clean (110) surface of tungsten, reaction [C6H5N]H* + AlMe2(OiPr) → [C6H5N]AlMe(OiPr)* + CH4 (AlMe2(OiPr) = isopropoxodimethylaluminium) at a full inhibitor layer of aniline (bound by aniline → C6H6N* + ½ H2; 2.7 per nm²), supercell area 1.48 nm², p_gas = 10 Pa / transition-state theory on rev-vdW-DF2//r2SCAN+rVV10 (remark: not checked against measurements; with estimated vibrations) / log10 of the net rate per site in s⁻¹ at 150 °C, ignoring competing reactions: -4.3 / log10 of the net rate per site in s⁻¹ at 250 °C, ignoring competing reactions: -4.0 / log10 of the net rate per site in s⁻¹ at 350 °C, ignoring competing reactions: -3.8
chlorinated monoclinic HfO₂(1̄11) surface with 2.3 terminal and 6.9 bridging Cl atoms per nm², reaction Cl* + MoF6 → F* + MoF5Cl, supercell area 1.31 nm², p_gas = 10 Pa / transition-state theory on r2SCAN+rVV10 (remark: this method missed its lab check on sticking probabilities; includes the strain of a crowded layer; the saddle covers only part of the step) / log10 of the net rate per site in s⁻¹ at 150 °C, ignoring competing reactions: -7.1 / log10 of the net rate per site in s⁻¹ at 250 °C, ignoring competing reactions: -6.0 / log10 of the net rate per site in s⁻¹ at 350 °C, ignoring competing reactions: -5.1 / log10 of the net rate per site in s⁻¹ at 450 °C, ignoring competing reactions: -4.5